Computed values

Compound; Symmetry; System; Theory; Remark; Result
TlIO4; I41/a; -; HSE06 hybrid DFT; -; calculated electronic band gap 3.8 eV
Mn2PtAg; F222; -; DFT (PBEsol); -; "vL (polycrystal) 4.332 km s⁻¹; polycrystalline shear wave velocity 2.187 km s⁻¹; ΘD (elastic) 297.5 K"
intermetallic Sc6Ag5Bi; Immm; neutral silver vacancy (site 1 of 3), 24 atoms/cell; r2SCAN meta-GGA; -; "average outward movement of the atoms coordinating the defect site -0.028 Å; largest displacement of a host atom 0.065 Å"
SrPb3Ba2B2N6; I4mm; -; HSE06 hybrid DFT; -; calculated electronic band gap 0.8 eV
RbK2I3; Immm; -; HSE06 hybrid DFT; -; "calculated direct gap Eg,dir 4.835 eV; hole effective mass (harmonic mean over directions) 1.143 m_0"
CsCl-type VRu; -; sodium on the vanadium site, 1/16 substitution; r2SCAN meta-GGA; -; substitution energy E_sub 1.5 eV
ordered Sn0.375Si0.625; P-4m2; aluminum on the tin site (site 2 of 2), 1/12 substitution; DFT (PBEsol); -; substitution energy E_sub 0.2 eV
ordered Mg0.8Cd0.2Te; R3m; (11-20) surface plane, 4.6 Å thin film; SCAN; doubtful: it includes the strain energy of another functional's geometry; specific surface energy 0.3 J m-2
intermetallic TaV2Ni; Ama2; -; r2SCAN meta-GGA; -; "density 10.30 g/cc; average nearest-neighbor distance 2.456 Å; unit-cell parameter a 4.747 Å; length of lattice vector b 6.837 Å; lattice parameter c 6.787 Å; avg. distance from Ta to its 14 NNs 2.793 Å"
intermetallic NiFe; P4/nmm; -; r2SCAN meta-GGA; -; calculated electronic band gap 0.0 eV
Mn5ZnGa4; P4/mmm; -; HSE06 hybrid DFT; -; "density of states within about 0.4 eV of the Fermi energy 0.317 states/eV per atom; spin polarisation in the vicinity of the Fermi level -12.72 %; largest local spin magnetic moment μ_spin 4.342 Bohr magnetons"
ordered Ga0.6Al0.4P0.8Sb0.1As0.1; Pm; -; GFN1-xTB (tight binding); -; "VRH shear modulus G 34.18 GPa; modulus of elasticity (Hill average) 87.74 GPa; frequency of the highest optical mode at Γ in the computed cell 397.2 cm⁻¹; mixing energy relative to Ga3Al2P4As and Ga3Al2P4Sb in the R3m structure -2.615 meV/atom; ν (Hill average) 0.283; Vickers hardness predicted by an empirical model 5.161 GPa"
LiSr4B3N6; Im-3m; neutral nitrogen vacancy, 28-atom supercell, referenced to the pure elements; r2SCAN+D3(BJ)-ATM; -; defect formation enthalpy ΔHf 4.3 eV
ZrMnGe2 (zirconium manganese germanide); P4/nmm; (100) surface plane, 11.2 Å thin film; r2SCAN meta-GGA; -; work function Φ 4.3 eV
intermetallic Nb4Ru5Zn; P4/mmm; neutral zinc vacancy, 40-atom supercell, referenced to the pure elements; DFT (PBEsol); -; defect formation enthalpy ΔHf 2.0 eV
TiS3 (titanium trisulfide); P21/m; tungsten on the titanium site, 1/8 substitution; B3PW91; -; calculated HOMO-LUMO gap 0.954 eV
RbYTl2Cl6 (rubidium yttrium thallium chloride); R3; neutral chlorine vacancy (site 2 of 2), 30 atoms/cell; DFT (PBEsol); -; "calculated max. energy gap near EF 3.192 eV; calculated HOMO-LUMO gap 0.215 eV"
Li2PbGeCl6; R3; antimony on the germanium site, 1/4 substitution; DFT-LDA; doubtful: it includes the strain energy of another functional's geometry; substitution energy E_sub 1.6 eV
PdTe2O5; C2/c; Se substituting for Te, 1 in 8; SevenNet-0 (machine-learned potential); -; substitution energy E_sub 0.8 eV
intermetallic ScZnIn; P31m; magnesium on the zinc site (next to 3 In and 6 Sc), 1/9 substitution; DFT (PBEsol); -; density of states within about 0.4 eV of the Fermi energy 0.646 states/eV per atom
NbNiGe (niobium nickel germanide); I4/mmm; (001) surface plane, 19.3 Å thin film; r2SCAN meta-GGA; -; density of states within about 0.2 eV of the Fermi energy 0.646 states/eV per atom
Sr2NbN3 (strontium niobium nitride); C2/c; tantalum on the niobium site, 1/4 substitution; r2SCAN+D3(BJ)-ATM; -; substitution energy E_sub -0.4 eV
CdSiP2; I-42d; -; HSE06 hybrid DFT; -; "VRH shear modulus G 43.64 GPa; modulus of elasticity (Hill average) 111.6 GPa; c11 129.2 GPa; c12 59.55 GPa; c13 66.94 GPa; c33 111.6 GPa"
Cr2ZrS4; -; (001) film, about 11 Å thick (on the ordered crystal's own axes); DFT (PBEsol); -; magnetic moment per atom 0.9 μB per atom